Computed values

Calculations on lutetium oxyiodide (P4/nmm) with r2SCAN+D3 yield a net magnetization of 0.00 Bohr magnetons per atom.